Computed values

r²SCAN on HSE06 geometries gives a Ni-on-Zr substitution in m-O2Zr (charge +2, spin 1, about C1 symmetry, nucleus: O with 1 Ni at 2.00 Å and 3 Zr at 2.19 to 2.66 Å, 2.93 Å from the atom with the most spin) (remark: a lower, rearranged state exists; in a test radical the isotropic part was over 25% off the all-electron value) a ¹⁷O isotropic hyperfine coupling constant of -8.65 MHz and a uniaxial hyperfine constant b of the oxygen-17 nucleus (A∥ = a + 2b) of -7.37 MHz.